DFT results

At the HSEsol+SOC level, a two-dimensional (2D) nanosheet of Hf2Pt3S7Se3 (Cm, #8) (2 layers) (remark: doubtful) shows an electron affinity of 4.58 eV. At the PBEsol level, HfWO4(110) (I4_1md, #109) (9.6 Å film) shows an electron affinity of 4.34 eV. At the HSE06 level, Cd5HgTe6(100) (C2, #5) (13.8 Å film) shows an electron affinity of 3.89 eV. At the r2SCAN level, the (11-20) surface of BeZn3S2Se2 (R3m) (9.5 Å film) shows an electron affinity of 3.24 eV. According to TASK, a two-dimensional (2D) nanosheet of bismuth diselenide (C2/m, #12) (1 layer) has an electron affinity of 3.57 eV. At the HSE06 level, Ge5SSe3Te(11-20) (R3m, #160) (5.9 Å film) shows an electron affinity of 4.09 eV. According to N12-SX, Rb2AgCoCl6(10-10) (P-3m1, #164) (5.9 Å film) has an electron affinity of 3.03 eV. According to HSE06, NaFeGe2O6(001) (C2/c, #15) (10.5 Å film) (remark: not the ground state) has an electron affinity of 5.64 eV. At the HSE06 level, AcLaS4(010) (Cm, #8) (7.7 Å film) shows an electron affinity of 2.43 eV. According to HSE06, LiBeN(001) (P2_1/c, #14) (4.7 Å film) has an electron affinity of 3.47 eV. According to HISS, a Si dopant on a B site (SiB) in a sheet of uranyl metaborate (1 in 6) has an electron affinity of 4.46 eV. At the r2SCAN level, Al2SiSe(110) (I-42d, #122) (8.0 Å film) shows an electron affinity of 4.22 eV. According to HSE06, a thin film exposing the (010) face of Tl4InI5 (about 10 Å thick, with Au for the outermost In) has an electron affinity of 3.46 eV. At the PBEsol level, a thin film exposing the (001) face of Ca2CdO3 (about 10 Å thick ({110} on the underlying cubic axes), with Sr for the outermost Ca) shows an electron affinity of 1.51 eV. At the PBEsol level, Ga5AlP4As2(010) (Cm, #8) (17.5 Å film) shows an electron affinity of 4.33 eV. At the PBEsol level, the (110) surface of SnGe2Si2 (C2/m) (8.0 Å film, hydrogen-capped) shows an electron affinity of 3.35 eV. According to HSE06, Bi2SSe2(010) (Pnma, #62) (4.1 Å film) has an electron affinity of 4.07 eV. At the r2SCAN level, a thin film exposing the (11-20) face of SrIn2SnO6 (about 11 Å thick (on the ordered crystal's own axes), with Se for the outermost O) shows an electron affinity of 4.53 eV. At the HSE06 level, ScAgF4(010) (P2_1/c, #14) (10.3 Å film) shows an electron affinity of 3.51 eV. At the HSE06 level, K2MgGeSe4(001) (I-42m, #121) (10.0 Å film) shows an electron affinity of 4.49 eV. According to rVV10, a two-dimensional (2D) nanosheet of PtSSe (R-3m, #166) (4 layers) has an electron affinity of 5.46 eV. According to vdW-DF2, InGa2AlO6(100) (C2/c, #15) (9.3 Å film) has an electron affinity of 5.06 eV. According to HSEsol+SOC, a two-dimensional (2D) nanosheet of TiGeTe4 has an electron affinity of 3.94 eV. According to MS-B86bl, SrSnS2(110) (Pmn2_1, #31) (11.7 Å film) has an electron affinity of 2.33 eV. At the r2SCAN level, BaCaS2(11-20) (P6_3/mmc, #194) (10.4 Å film) shows an electron affinity of 1.51 eV. According to PBEsol+D3(BJ), InAl4P4As(11-20) (R3m, #160) (7.9 Å film) has an electron affinity of 4.17 eV. At the HISS level, iron difluoride(110) (C2/m, #12) (3.7 Å film) (remark: not the ground state; doubtful: this k-mesh is coarse for a metal) shows an electron affinity of 3.91 eV. According to r2SCAN, CdHgSeTe(11-20) (R3m, #160) (8.9 Å film) has an electron affinity of 4.37 eV. At the r²SCAN+D3(BJ)-ATM level, the (11-20) surface of Mg2CdZn2Se5 (R3m) (8.2 Å film) shows an electron affinity of 3.58 eV. According to optB88-vdW, In2AlAs3(110) (Cmc2_1, #36) (4.1 Å film) has an electron affinity of 3.61 eV. According to r2SCAN, the (100) surface of MgZn2S3 (Cmc21) (11.6 Å film) has an electron affinity of 3.27 eV. At the PBEsol level, discandium trisulfide(10-10) (R-3c, #167) (5.5 Å film) shows an electron affinity of 4.90 eV.